When an As atom occupying a S lattice site (next to 2 Cu and 2 Fe) in orthorhombic CuFe2S3 (#62) (1 in 12) is calculated with WC (remark: doubtful: the run may have ended in a false, metastable or unconverged electronic or spin state), the average DOS within approximately ±0.4 eV of the Fermi level is 0.699 states/eV per atom.
We ran hybrid DFT (HSE06) on orthorhombic Ag4Zn2Al (#65) (remark: doubtful) and found that its average DOS within approximately ±0.4 eV of the Fermi level is 0.235 states/eV per atom.
We ran BEEF-vdW on tetragonal BaNiSnGe2 (#107) and found that its average DOS within approximately ±0.4 eV of the Fermi level is 0.424 states/eV per atom.
We ran hybrid DFT (HSE06) on an Au atom occupying a Pd lattice site (site 1 of 2) in D022 VPd3 (#139) (1 in 24) and found that its average DOS within approximately ±0.4 eV of the Fermi level is 0.365 states/eV per atom, its spin polarization near EF is 18.53 % and its largest single-site spin moment (m_max) is 1.348 μB.
When FePdSb4 (P21/c) is calculated with DFT (r2SCAN), the average DOS within approximately ±0.4 eV of the Fermi level is 0.593 states/eV per atom.
We ran DFT (PBEsol) on a Ni atom occupying a Co lattice site in orthorhombic Mn2CoAl2B2 (#65) (1 in 5) and found that its average DOS within approximately ±0.4 eV of the Fermi level is 0.571 states/eV per atom, its spin polarization near EF is 9.69 %, its total magnetic moment per cell is 4.463 μB and its largest single-site spin moment (m_max) is 0.380 μB.
We ran DFT (r2SCAN) on a neutral Nb vacancy (13-fold site) in Nb5S2 (P-1) (28-atom cell) and found that its average DOS within approximately ±0.4 eV of the Fermi level is 0.652 states/eV per atom.
When an Au atom occupying a Mn lattice site in orthorhombic MnAl6 (1 in 4) is calculated with DFT (r2SCAN), the average DOS within approximately ±0.4 eV of the Fermi level is 0.313 states/eV per atom.
When Ga substituting for As in ScPd5As (P4/mmm) (1 in 4) is calculated with DFT (PBEsol), the average DOS within approximately ±0.4 eV of the Fermi level is 0.191 states/eV per atom.
When an In atom occupying a Mg lattice site in tetragonal MgCo2P2 (#139) (1 in 5) is calculated with hybrid DFT (HSE06), the average DOS within approximately ±0.4 eV of the Fermi level is 0.412 states/eV per atom.
We ran BEEF-vdW on an Au atom occupying a Zn lattice site in monoclinic Ba2ZnAl2 (#12) (1 in 7) and found that its average DOS within approximately ±0.4 eV of the Fermi level is 0.779 states/eV per atom.
We ran hybrid DFT (HSE06) on orthorhombic Sr2Zn7Al (#21) and found that its average DOS within approximately ±0.4 eV of the Fermi level is 0.414 states/eV per atom.
When an In atom occupying a Ti lattice site in trigonal ZrTi2Te6 (#162) (1 in 6) is calculated with r2SCAN-L, the average DOS within approximately ±0.4 eV of the Fermi level is 0.434 states/eV per atom.
We ran DFT (PBEsol) on Ti3Nb3Ta2C6 (Pm) and found that its average DOS within approximately ±0.4 eV of the Fermi level is 0.413 states/eV per atom and its ΔH_mix relative to Ti3TaC3 (Cmcm) and Nb3TaC3 (Cmcm) is -13.95 meV/atom.
We ran hybrid DFT (HSE06) on a Zn atom occupying a Cu lattice site in rhombohedral Ag3CuCo2Sn2 (#166) (1 in 4) and found that its average DOS within approximately ±0.4 eV of the Fermi level is 0.232 states/eV per atom.
When orthorhombic Fe5Pt3 (#65) is calculated with r2SCAN+rVV10, the average DOS within approximately ±0.4 eV of the Fermi level is 0.650 states/eV per atom, the spin polarization near EF is -58.92 % and the largest single-site spin moment (m_max) is 3.190 μB.
We ran DFT (PBEsol) on monoclinic Hf3Zr2C3N2 (#8) (remark: doubtful: the k-mesh, or the interpolation on it, may be too coarse) and found that its average DOS within approximately ±0.4 eV of the Fermi level is 0.222 states/eV per atom.
We ran hybrid DFT (HSE06) on tetragonal Ca2Pt3PdZn4 (#115) and found that its average DOS within approximately ±0.4 eV of the Fermi level is 0.260 states/eV per atom.
We ran MS-PBEl on orthorhombic BaRuO3 (#74) and found that its average DOS within approximately ±0.4 eV of the Fermi level is 0.366 states/eV per atom, its spin polarization near EF is -27.51 % and its largest single-site spin moment (m_max) is 1.287 μB.
We ran DFT (LDA) on a neutral interstitial O atom in tetragonal Hf4FePt (#124) (24-atom cell) and found that its average DOS within approximately ±0.4 eV of the Fermi level is 0.981 states/eV per atom.
We ran HISS on an Al atom occupying a Zn lattice site (next to 4 Ir and 6 Zn) in monoclinic SrIr5Zn7 (#5) (1 in 14) and found that its average DOS within approximately ±0.4 eV of the Fermi level is 0.343 states/eV per atom.
We ran HISS on a Pb atom occupying a Ga lattice site in Nb2GaC MAX phase (1 in 8) and found that its average DOS within approximately ±0.4 eV of the Fermi level is 0.310 states/eV per atom.
We ran hybrid DFT (HSE06) on a Bi atom occupying a Sn lattice site (5-fold site) in orthorhombic LaNiAuSn2 (#67) (1 in 12) and found that its average DOS within approximately ±0.4 eV of the Fermi level is 0.313 states/eV per atom.
We ran DFT (LDA) on the neutral Sb vacancy in rhombohedral ordered In0.25Ga0.75As0.75Sb0.25 (#160) (32-atom cell) and found that its average DOS within approximately ±0.4 eV of the Fermi level is 0.145 states/eV per atom.